Relaxed structures from a DFT study of AuAl2 (Fm-3m); fluorite-type structure, in shear on (111) along [11-2]

They can include metastable forms, forms that only their symmetry keeps from distorting, and reference structures, such as a clean host or a free molecule. Many lattices were held, and may come from another functional.

The crystal (AuAl2), relaxed in r2SCAN with its shear strain held at 1.4% and its other strains free:
{"group": "C2/m", "cell": {"a": 7.32, "b": 4.255, "c": 4.271, "beta": 125.52}, "sites": [["Al", "4i", 0.2494, 0, 0.7487], ["Au", "2a", 0, 0, 0]]}

The crystal (AuAl2), relaxed in r2SCAN with its shear strain held at 3.5% and its other strains free:
{"group": "C2/m", "cell": {"a": 7.266, "b": 4.268, "c": 4.308, "beta": 125.86}, "sites": [["Al", "4i", 0.2487, 0, 0.7466], ["Au", "2a", 0, 0, 0]]}

The crystal (AuAl2), relaxed in r2SCAN with its shear strain held at 7% and its other strains free:
{"group": "C2/m", "cell": {"a": 7.174, "b": 4.29, "c": 4.37, "beta": 126.37}, "sites": [["Al", "4i", 0.248, 0, 0.7426], ["Au", "2a", 0, 0, 0]]}

The crystal (AuAl2), relaxed in r2SCAN with its shear strain held at 10.5% and its other strains free:
{"group": "C2/m", "cell": {"a": 7.084, "b": 4.318, "c": 4.432, "beta": 126.93}, "sites": [["Al", "4i", 0.248, 0, 0.7396], ["Au", "2a", 0, 0, 0]]}

The crystal (AuAl2), relaxed in r2SCAN with its shear strain held at 14% and its other strains free:
{"group": "C2/m", "cell": {"a": 6.996, "b": 4.344, "c": 4.497, "beta": 127.44}, "sites": [["Al", "4i", 0.2479, 0, 0.7354], ["Au", "2a", 0, 0, 0]]}

The crystal (AuAl2), relaxed in r2SCAN with its shear strain held at 17.5% and its other strains free:
{"group": "C2/m", "cell": {"a": 6.917, "b": 4.366, "c": 4.567, "beta": 127.98}, "sites": [["Al", "4i", 0.2483, 0, 0.7307], ["Au", "2a", 0, 0, 0]]}

The crystal (AuAl2), relaxed in r2SCAN with its shear strain held at 21% and its other strains free:
{"group": "C2/m", "cell": {"a": 6.853, "b": 4.388, "c": 4.644, "beta": 128.6}, "sites": [["Al", "4i", 0.2488, 0, 0.7255], ["Au", "2a", 0, 0, 0]]}

The crystal (AuAl2), relaxed in r2SCAN with its shear strain held at 28% and its other strains free:
{"group": "C2/m", "cell": {"a": 6.763, "b": 4.413, "c": 4.824, "beta": 129.75}, "sites": [["Al", "4i", 0.2488, 0.5, 0.2952], ["Au", "2a", 0, 0, 0]]}

The crystal (AuAl2), relaxed in r2SCAN with its shear strain held at 31.5% and its other strains free:
{"group": "C2/m", "cell": {"a": 6.788, "b": 4.415, "c": 4.937, "beta": 130.73}, "sites": [["Al", "4i", 0.2474, 0.5, 0.3068], ["Au", "2a", 0, 0, 0]]}

The crystal (AuAl2), relaxed in r2SCAN with its shear strain held at 24.5% and its other strains free:
{"group": "C2/m", "cell": {"a": 6.787, "b": 4.403, "c": 4.728, "beta": 129.02}, "sites": [["Al", "4i", 0.2499, 0, 0.7154], ["Au", "2a", 0, 0, 0]]}

The crystal (AuAl2), relaxed in PBEsol with its shear strain held at 1.4% and its other strains free:
{"group": "C2/m", "cell": {"a": 7.317, "b": 4.253, "c": 4.27, "beta": 125.52}, "sites": [["Al", "4i", 0.2494, 0, 0.7487], ["Au", "2a", 0, 0, 0]]}

The crystal (AuAl2), relaxed in PBEsol with its shear strain held at 3.5% and its other strains free:
{"group": "C2/m", "cell": {"a": 7.263, "b": 4.266, "c": 4.307, "beta": 125.85}, "sites": [["Al", "4i", 0.2487, 0, 0.7466], ["Au", "2a", 0, 0, 0]]}

The crystal (AuAl2), relaxed in PBEsol with its shear strain held at 7% and its other strains free:
{"group": "C2/m", "cell": {"a": 7.169, "b": 4.289, "c": 4.368, "beta": 126.34}, "sites": [["Al", "4i", 0.248, 0, 0.7426], ["Au", "2a", 0, 0, 0]]}

The crystal (AuAl2), relaxed in PBEsol with its shear strain held at 10.5% and its other strains free:
{"group": "C2/m", "cell": {"a": 7.078, "b": 4.314, "c": 4.43, "beta": 126.88}, "sites": [["Al", "4i", 0.2477, 0, 0.7391], ["Au", "2a", 0, 0, 0]]}

The crystal (AuAl2), relaxed in PBEsol with its shear strain held at 14% and its other strains free:
{"group": "C2/m", "cell": {"a": 6.988, "b": 4.341, "c": 4.494, "beta": 127.37}, "sites": [["Al", "4i", 0.2479, 0, 0.7351], ["Au", "2a", 0, 0, 0]]}

The crystal (AuAl2), relaxed in PBEsol with its shear strain held at 17.5% and its other strains free:
{"group": "C2/m", "cell": {"a": 6.908, "b": 4.365, "c": 4.564, "beta": 127.93}, "sites": [["Al", "4i", 0.2482, 0, 0.7308], ["Au", "2a", 0, 0, 0]]}

The crystal (AuAl2), relaxed in PBEsol with its shear strain held at 21% and its other strains free:
{"group": "C2/m", "cell": {"a": 6.841, "b": 4.384, "c": 4.641, "beta": 128.49}, "sites": [["Al", "4i", 0.2485, 0, 0.7253], ["Au", "2a", 0, 0, 0]]}

The crystal (AuAl2), relaxed in PBEsol with its shear strain held at 24.5% and its other strains free:
{"group": "C2/m", "cell": {"a": 6.768, "b": 4.399, "c": 4.722, "beta": 128.89}, "sites": [["Al", "4i", 0.2495, 0, 0.7166], ["Au", "2a", 0, 0, 0]]}

The crystal (AuAl2), relaxed in PBEsol with its shear strain held at 28% and its other strains free:
{"group": "C2/m", "cell": {"a": 6.719, "b": 4.412, "c": 4.81, "beta": 129.49}, "sites": [["Al", "4i", 0.2492, 0.5, 0.2928], ["Au", "2a", 0, 0, 0]]}

The crystal (AuAl2), relaxed in PBEsol with its shear strain held at 31.5% and its other strains free:
{"group": "C2/m", "cell": {"a": 6.696, "b": 4.421, "c": 4.908, "beta": 130.24}, "sites": [["Al", "4i", 0.2474, 0.5, 0.3033], ["Au", "2a", 0, 0, 0]]}

The crystal (AuAl2), relaxed in PBEsol with its shear strain held at 29.75% and its other strains free:
{"group": "C2/m", "cell": {"a": 6.703, "b": 4.417, "c": 4.858, "beta": 129.82}, "sites": [["Al", "4i", 0.2483, 0.5, 0.2982], ["Au", "2a", 0, 0, 0]]}

The crystal (AuAl2), relaxed in PBEsol with its shear strain held at 26.92% and its other strains free:
{"group": "C2/m", "cell": {"a": 6.736, "b": 4.409, "c": 4.783, "beta": 129.33}, "sites": [["Al", "4i", 0.2497, 0.5, 0.2898], ["Au", "2a", 0, 0, 0]]}

The crystal (AuAl2), relaxed in RPBE with its shear strain held at 1.4% and its other strains free:
{"group": "C2/m", "cell": {"a": 7.432, "b": 4.321, "c": 4.336, "beta": 125.54}, "sites": [["Al", "4i", 0.2495, 0, 0.7489], ["Au", "2a", 0, 0, 0]]}

The crystal (AuAl2), relaxed in RPBE with its shear strain held at 3.5% and its other strains free:
{"group": "C2/m", "cell": {"a": 7.377, "b": 4.334, "c": 4.374, "beta": 125.88}, "sites": [["Al", "4i", 0.2488, 0, 0.7468], ["Au", "2a", 0, 0, 0]]}

The crystal (AuAl2), relaxed in RPBE with its shear strain held at 7% and its other strains free:
{"group": "C2/m", "cell": {"a": 7.283, "b": 4.357, "c": 4.436, "beta": 126.38}, "sites": [["Al", "4i", 0.248, 0, 0.7427], ["Au", "2a", 0, 0, 0]]}

The crystal (AuAl2), relaxed in RPBE with its shear strain held at 10.5% and its other strains free:
{"group": "C2/m", "cell": {"a": 7.194, "b": 4.385, "c": 4.5, "beta": 126.95}, "sites": [["Al", "4i", 0.2478, 0, 0.7393], ["Au", "2a", 0, 0, 0]]}

The crystal (AuAl2), relaxed in RPBE with its shear strain held at 14% and its other strains free:
{"group": "C2/m", "cell": {"a": 7.106, "b": 4.412, "c": 4.567, "beta": 127.48}, "sites": [["Al", "4i", 0.2479, 0, 0.7352], ["Au", "2a", 0, 0, 0]]}

The crystal (AuAl2), relaxed in RPBE with its shear strain held at 17.5% and its other strains free:
{"group": "C2/m", "cell": {"a": 7.034, "b": 4.437, "c": 4.64, "beta": 128.1}, "sites": [["Al", "4i", 0.2481, 0, 0.7308], ["Au", "2a", 0, 0, 0]]}

The crystal (AuAl2), relaxed in RPBE with its shear strain held at 21% and its other strains free:
{"group": "C2/m", "cell": {"a": 6.981, "b": 4.458, "c": 4.723, "beta": 128.75}, "sites": [["Al", "4i", 0.2483, 0, 0.7254], ["Au", "2a", 0, 0, 0]]}

The crystal (AuAl2), relaxed in RPBE with its shear strain held at 28% and its other strains free:
{"group": "C2/m", "cell": {"a": 6.889, "b": 4.481, "c": 4.906, "beta": 129.88}, "sites": [["Al", "4i", 0.2496, 0.5, 0.2948], ["Au", "2a", 0, 0, 0]]}

The crystal (AuAl2), relaxed in RPBE with its shear strain held at 31.5% and its other strains free:
{"group": "C2/m", "cell": {"a": 6.91, "b": 4.482, "c": 5.018, "beta": 130.83}, "sites": [["Al", "4i", 0.2485, 0.5, 0.3059], ["Au", "2a", 0, 0, 0]]}

The crystal (AuAl2), relaxed in RPBE with its shear strain held at 24.5% and its other strains free:
{"group": "C2/m", "cell": {"a": 6.909, "b": 4.473, "c": 4.807, "beta": 129.12}, "sites": [["Al", "4i", 0.2494, 0, 0.7149], ["Au", "2a", 0, 0, 0]]}
